Calculated properties

Task: estimate the PBEsol on HSE06 geometries result for the titanium–lithium complex (Ti_Mg–Li_Mg) in MgO (charge 0, spin 1/2, about Cs symmetry, nucleus: Mg with 6 O at 2.07 to 2.13 Å, 2.96 Å from the atom with the most spin, mean of 2 alike).
Answer: magnesium-25 quadrupole coupling constant eQV_zz/h -1.18 MHz and integrated spin magnetization in the atom's Voronoi volume 0.005 electrons

Task: estimate the HSE06-D3(BJ)//r2SCAN+rVV10 result for a neutral Si atom on Ga's site in unpassivated clean GaSb(110) surface (1.58 nm² cell) (remark: r2SCAN+rVV10 missed its lab check; its electronic state is in doubt).
Answer: segregation energy from the sixth atomic layer to the top atomic layer, negative if favourable -0.89 eV, subsurface segregation energy from layer 6 to layer 2, negative if favored -0.45 eV, E_seg(6→3), negative = favourable -0.30 eV and fourth-layer segregation energy, referenced to the sixth layer, negative if favourable -0.23 eV

Task: estimate the DFT-PBEsol result for the band of the symmetric N-H stretch of weakly hydrogen-bonded NH2 bonded to Si (one mode per cell) at the reacting site before the step N-H* + SiHCl3 → N-SiHCl2* + HCl on β-Si₃N₄(0001) surface terminated with 6.0 NH₂ and 6.0 NH per nm² (1.5 nm² cell).
Answer: avg. bond length (stretching bonds) 1.023 Å

Q: What does r2SCAN+rVV10 on rescaled r2SCAN geometries give for S trapped at a vacancy of Rh in RhSi [Pnma] (S next to 4 Si and 1 Rh, including the vacancy's formation, S taken from H2S with release of H2, removed Rh referred to the pure element) (remark: not checked against measurements)?
A: The solution energy without ZPE correction is 3.29 eV and the heat of solution with the ZPE correction calculated in r2SCAN is 3.21 eV.

Q: What does r2SCAN ΔSCF on r2SCAN+rVV10 geometries give for a Cl atom (bonded to Hf, and to 2 Ga of the surface) of intact adsorbed HfCl4 on pristine β-Ga₂O₃(010) (coverage 0.73 per nm²) (remark: its lab check passed, but had no case like this; the surface is metastable, as it has a lower form; at best metastable, as a reacted form is lower; a bond of the surface opens)?
A: The Cl 2p3/2 core ionization energy (relative to the vacuum level of the surface with no adsorbate, calibrated using one experimental peak) is 205.73 eV.

Q: What does DFT-r2SCAN give for the hydrogen–phosphorus complex (Hᵢ–P_Si) in alpha-quartz SiO₂ (net spin 0 μB at charge 0 and 1 μB at charge -1) (remark: one charge is never the lowest (negative U); one vibration describes it poorly; from an extrapolated curve; such values missed their lab check)?
A: The SHR in charge state -1, from the geometry of charge state 0 is 88.

Task: estimate the LAK with a full core hole on r2SCAN geometries result for an O atom (neighbours Ga at 1.84 Å (which has 4 O), Ga at 1.91 Å (4 O), Ga at 1.94 Å (3 O); 2.43 Å from the defect) at an O vacancy (charge 0; the missing O was bonded to 2 In and 1 Ga; nearest metals Ga at 1.4 Å, In at 2.1 Å, In at 2.5 Å, Ga at 2.9 Å and Ga at 3.3 Å) in amorphous In-Ga mixed oxide with a molar In-to-Ga ratio of 1:2 (1 eV broadening, energy scale calibrated to ZnO's measured peak) (remark: not checked against measurements; a learned potential made the glass).
Answer: peak absorption cross section at the oxygen K edge (1st peak out of 3) 1.21 Mb, peak absorption cross section at the oxygen K edge (2nd peak out of 3) 1.02 Mb and photoabsorption cross-section σ at the 3rd of 3 O K-edge peaks 0.48 Mb

Q: What does DFT-r2SCAN give for a Ga atom (bonded to 4 O at 1.80 to 1.87 Å) in a-InGaZnO (In:Ga:Zn = 1:3:2) (defect-free, quenched sample 8) (remark: such values missed their lab check; a learned potential made the glass)?
A: The quadrupole interaction constant C_Q of the ⁷¹Ga nucleus is -14.9 MHz and the η (EFG) is 0.40.

Q: What does PBEsol on r2SCAN+rVV10 geometries give for a tetragonal PbTiO₃(001) thin film (space group P4mm) with platinum (001) top and bottom electrodes shorted together (17 cation planes thick, ending in PbO, fcc Pt strained to fit the film, abrupt single-domain model, with Ba in place of all the outermost cations at its top interface, polarized away from the top interface) (remark: the same calculation in HSE06 missed its lab check)?
A: The electron barrier height for polarization directed away from the interface is 1.27 eV, the Schottky barrier for electrons ΦBn (P toward the contact) is 0.76 eV, the hole barrier Φh at the interface with negative bound polarization charge is 0.41 eV and the hole injection barrier at the electrode to which the polarization points is 0.92 eV.

Task: estimate the rev-vdW-DF2 result for HCOO on CO/Mo(321) at a precoverage of 9.0 CO/nm² (1.11 nm² cell) (remark: the layer rearranges into a higher form than its reference, and a lower one may exist; the layer has a lower arrangement that the search missed; the search may have missed a lower arrangement of the layer).
Answer: nearest-neighbour O_ads–Mo_surf distance 2.15 Å, largest O-C bond length inside the adsorbate 1.30 Å and C–H bond distance in the adsorbate 1.10 Å

Task: estimate the DFT-r2SCAN result for an O atom (bonded to 4 In; 3.24 Å from the defect) at an O vacancy (charge +2; the missing O was bonded to 3 In; nearest metals In at 2.7 Å, In at 2.7 Å, Ga at 2.8 Å, In at 2.9 Å and In at 3.2 Å) in amorphous In-Ga mixed oxide with a molar In-to-Ga ratio of 1:1 (remark: such values missed their lab check; a learned potential made the glass).
Answer: nuclear quadrupole coupling constant C_Q of ¹⁷O -2.16 MHz and η (EFG) 0.45

Task: estimate the DFT-r2SCAN result for an O atom (bonded to 1 Ga and 3 Zn at 1.85 to 2.34 Å) in a-InGaZnO (In:Ga:Zn = 1:1:2) (defect-free, quenched sample 7) (remark: such values missed their lab check; a learned potential made the glass).
Answer: nuclear quadrupole coupling constant C_Q of ¹⁷O 3.23 MHz and η (EFG) 0.51

Task: estimate the LAK on r2SCAN geometries result for a Zn atom (bonded to 3 O; to 5 O without the defect; 3.62 Å from the defect) at an O vacancy (charge +2; the missing O was bonded to 2 Ga and 1 Zn; nearest metals Zn at 2.3 Å, Ga at 2.9 Å, Ga at 2.9 Å, Zn at 3.0 Å and Zn at 3.2 Å) in amorphous Ga-Zn mixed oxide with a molar Ga-to-Zn ratio of 1:5 (remark: such values missed their lab check; a learned potential made the glass; includes a lasting rearrangement of the glass; the sign means little, as η is near 1).
Answer: QCC C_Q for Zn-67 -47.1 MHz

Task: estimate the HISS result for O-vacancy defect near the interface of an amorphous La₂O₃ film on amorphous SiO₂ (1.2 Å into the amorphous SiO2 from interface 1, total charge 0, reaction: Si-Si + H2O → Si-OH + H-Si) (remark: one path at one site in one model; the reactants have a lower arrangement; not checked against measurements).
Answer: energy of the final state relative to the initial state -1.65 eV

Q: What does r2SCAN-D4/SMD//B3LYP-D4 with no outer waters give for the aqueous complexation reaction Pt(C₂H₃O₂)(H₂O)₃⁺ + C₂H₃O₂⁻ = Pt(C₂H₃O₂)₂(H₂O)₂⁰ + H₂O (ligand, in any protonation state: acetate) (remark: the same calculation in ωB97M-V/SMD missed its lab check; the method's mean absolute error on like measurements is 10.1 log units)?
A: The log10 of the complex formation constant at 25 °C is 13.9.

Task: estimate the r2SCAN+rVV10 + harmonic transition-state theory on rescaled r2SCAN geometries and vibrations result for P migration by the interstitial mechanism in TiAl3 [I4/mmm] (on the way P takes a site of Al and pushes that atom out, in the slowest direction, within the (001) plane) (remark: not checked against measurements; most of the impurity would be trapped at vacancies, so a measured diffusivity would be lower).
Answer: log10 diffusivity (m²/s, T = 100 °C) -26.4, log10 diffusivity (m²/s, T = 400 °C) -17.1, log10 diffusivity (m²/s, T = 800 °C) -12.8, Arrhenius activation energy Ea of diffusion at 400 °C 1.55 eV and log₁₀[D₀/(m² s⁻¹)] at 400 °C -5.6

Task: estimate the r2SCAN+rVV10 result for a wurtzite ZnO (0001) slab model (space group P63mc, 10 cation layers, no substrate) (2×2 cell, with 2 × (OH⁻ added on the positive face and H⁺ added on the negative face) per 36 Å² cell) (remark: not checked against measurements).
Answer: polar displacement at the film centre normalised to bulk, projected on the bulk polarisation direction 103 %, in-plane cation–anion polar displacement magnitude δ∥ at the film center 0.000 Å and cation off-centering with respect to the anion sublattice in the middle of the film, toward the positive face 0.641 Å

Q: What does binary-encounter-Bethe (BEB) theory on G0W0 levels//ωB97X-D3(BJ) give for gaseous CoCp(SMe2) (name: (cyclopentadienyl)(dimethyl sulfide)cobalt) (remark: not checked against measurements)?
A: The peak electron-impact TICS is 27.9 Å² and the electron energy E_max at peak ionization cross section is 76 eV.

Q: What does DFT-r2SCAN give for Ge-substituted AlP (F-43m, 3.12% Ge occupancy on the P site, 7.6×10²⁰ cm⁻³) (periodic array of neutral dopants, at the undoped r2SCAN lattice, site symmetry -43m, no spin-orbit coupling) (remark: not checked against measurements; another form is close in energy, and other methods may prefer it; its carriers are neither clearly free nor bound; the valence band edge is ill-defined)?
A: The computed mean energy of the minority-spin Ge p level in the gap relative to the VBM is 0.21 eV, the computed bottom of the minority-spin Ge p level in the gap above the valence band edge is -0.02 eV, the computed maximum energy of the minority-spin Ge p-derived gap states above the VBM is 0.40 eV, the occupancy of the minority-spin Ge p-like gap state is 70 % and the Ge character of the minority-spin Ge p level in the band gap is 31 %.

Task: estimate the CCSD(T)//ωB97X-D3(BJ) result for dissociative electron attachment to gas-phase Rh(SiH₃)(CO)₃ producing Rh(SiH₃)(CO)₂⁻ and CO (remark: not checked against measurements).
Answer: thermochemical reaction threshold ΔE(0 K) -0.29 eV

Task: estimate the B2GP-PLYP-D3(BJ)//ωB97X-D3(BJ) result for gaseous Mn2(CO)10 (name: dimanganese decacarbonyl) (remark: this method's mean absolute error is over its lab check's limit; the double hybrid and the other functionals disagree).
Answer: adiabatic IP 9.14 eV

Task: estimate the HSE06 on r2SCAN geometries result for an O atom (bonded to 3 In; 3.87 Å from the defect) at interstitial H (charge -1; as H on metal; nearest metals In at 1.8 Å, In at 1.9 Å, In at 3.0 Å, In at 3.4 Å and Zn at 3.7 Å) in amorphous In-Zn mixed oxide with a molar In-to-Zn ratio of 2:1 (remark: such values missed their lab check; a learned potential made the glass; usually not the lowest form at this charge; includes a lasting rearrangement of the glass).
Answer: nuclear quadrupole coupling constant C_Q of ¹⁷O 3.88 MHz

Q: What does r2SCAN + T-matrix and Boltzmann transport give for arsenic on the oxygen site in wurtzite BeO (neutral, 1 unpaired electron, averaged over directions) (remark: this method missed its lab check; leaves out scattering by the defect's spin or reorientation)?
A: The lattice thermal conductivity (LTC) with 1 × 10^17 defects/cm^3 at T = 300 K is 352 W/mK, the lattice thermal conductivity κL (300 K, 1e18 defects/cm³) is 342 W/mK, the κL at 300 K with 1 × 10¹⁹ defects/cm³ is 274 W/mK, the κL at 300 K with 1 × 10²⁰ defects/cm³ is 114 W/mK and the lattice thermal conductivity κL (300 K, 1e21 defects/cm³) is 27.2 W/mK.

Task: estimate the DFT-r2SCAN result for W-site Ta in amorphous W₆₄B₂₀N₁₆ (mean over sites) (remark: not checked against measurements; a learned potential made the glass; sites were chosen for an easy hop of the host's atom).
Answer: binding energy to a neighboring W vacancy (positive = attractive) 0.36 eV, Em (hop into adjacent W vacancy) 0.59 eV and difference in vacancy-mediated diffusion activation energy from W self-diffusion, taken as barrier difference less vacancy binding energy -0.65 eV